DFT results

Formula, Space group, Case, lab value, Functional, Result
AlN, -, "C_N, 1 of 24 replaced", -, GGA-PBE, a 3.145 Å; c-axis length 5.008 Å; mean dopant-site bond length (CN = 4) 1.970 Å; ΔV/V (per-atom volumes) 0.734 %
orthorhombic Hf4Al3, Cmmm, "Cd_Al, 1 of 12 replaced", -, GGA-PBEsol, a 5.330 Å; unit-cell parameter b 9.213 Å; c-axis length 5.348 Å; mean dopant-site bond length (CN = 12) 2.939 Å; ΔV/V (per-atom volumes) 0.552 %
monoclinic InGa2Al2As5, Cm, -, -, GGA-PBE, a 13.66 Å; unit-cell parameter b 4.123 Å; c-axis length 10.11 Å; density ρ 4.574 g/cm^3; mean nearest-neighbor separation 2.500 Å; β angle of the conventional unit cell 119.4 °
hexagonal SiPb, P6_3mc, "Ge_Pb, 1 of 18 replaced", -, GGA-PBE, a 4.402 Å; c-axis length 7.224 Å; mean dopant-site bond length (CN = 4) 2.494 Å; ΔV/V (per-atom volumes) -1.876 %
WMoSeTe3, P3m1, "As substituting for Te (site 2 of 3), 8.33% As", -, rev-vdW-DF2, a 3.452 Å; c-axis length 13.76 Å; mean dopant-site bond length (CN = 3) 2.578 Å; ΔV/V (per-atom volumes) -1.844 %
orthorhombic SnSiO4, C222_1, "Cl_O (site 2 of 2), Cl doping level: 6.25%", -, GGA-PBEsol, a 7.494 Å; unit-cell parameter b 7.390 Å; c-axis length 7.878 Å; mean nearest-neighbor distance d_NN of the dopant site 2.095 Å; ΔV/V (per-atom volumes) 11.63 %
Co3NiSiGe, Pm, "Pd substituting for Co (next to 5 Co, 2 Ge, 3 Ni and 3 Si), 8.33% Pd", -, GGA-PBE, a 5.079 Å; unit-cell parameter b 3.777 Å; c-axis length 7.185 Å; mean dopant-site bond length (CN = 13) 2.637 Å; ΔV/V (per-atom volumes) 2.298 %
rhombohedral Al2NP, R3m, -, -, PBE+D3(BJ), a 3.442 Å; c-axis length 17.36 Å
tetragonal AgInSe2, P4/nmm, -, "AgInSe2 (chalcopyrite, I-42d): density = 5.82 g/cm³ (298 K)", GGA-PBEsol, a 3.922 Å; c-axis length 11.38 Å; density ρ 7.222 g/cm^3; mean nearest-neighbor separation 2.731 Å; closest atom–atom distance 2.681 Å
Li4H3O3Br, P21/m, "Co substituting for Li (site 1 of 3), 6.25% Co", -, GGA-PBE, a 5.421 Å; unit-cell parameter b 7.656 Å; c-axis length 6.572 Å; mean dopant-site bond length (CN = 3) 2.146 Å; ΔV/V (per-atom volumes) 0.029 %
rhombohedral ZrTiCSe, R3m, -, -, GGA-PBEsol, a 3.353 Å; c-axis length 18.14 Å
trigonal Hf2SSe3, P3m1, -, -, r²SCAN+D3(BJ), a 3.717 Å; c-axis length 12.22 Å
2H-SiC, -, "B_C, -0.75% biaxial strain in the (0001) plane, 1/18 doping", -, GGA-PBEsol, a 3.052 Å; c-axis length 5.096 Å; mean dopant-site bond length (CN = 4) 1.929 Å; ΔV/V (per-atom volumes) 0.814 %
Al2ScInN4, R3m, "Ge substituting for In, 1 in 4", -, GGA-PBEsol, a 3.038 Å; c-axis length 29.92 Å; mean dopant-site bond length (CN = 6) 2.187 Å; ΔV/V (per-atom volumes) -1.413 %
trigonal Pb2CdS2Se, P3m1, "Ga_Cd, 1 of 4 replaced", -, GGA-PBE, a 4.156 Å; c-axis length 10.23 Å; mean dopant-site bond length (CN = 6) 2.798 Å; ΔV/V (per-atom volumes) -0.728 %
orthorhombic TaNbAsP, Imm2, -, -, GGA-PBEsol, a 3.346 Å; unit-cell parameter b 3.405 Å; c-axis length 11.44 Å; density ρ 9.675 g/cm^3; mean nearest-neighbor separation 2.538 Å; closest atom–atom distance 2.511 Å